First-principles data

Compound, System, Method, Remark, "E_a(molecular desorption, 250 °C) in the Arrhenius rate law [eV]", log10(k_des/s⁻¹) for molecular desorption at 150 °C, log10(k_des/s⁻¹) for molecular desorption at 250 °C, log10(k_des/s⁻¹) for molecular desorption at 350 °C
amorphous SiO2 film surface with an areal OH density of 4.1/nm², "bis(cyclopentadienyl)dimethylhafnium adsorbed on a full inhibitor layer of acetic acid (bound by AcOH + OH* → C2H3O2* + H2O; 3.4 per nm²), 1.45 nm² surface unit cell", transition-state theory on rev-vdW-DF2//r²SCAN+rVV10, not checked against measurements; one patch of a glass that a learned potential made; the slab has a lower form; with estimated vibrations, 0.58, 10.9, 12.2, 13.1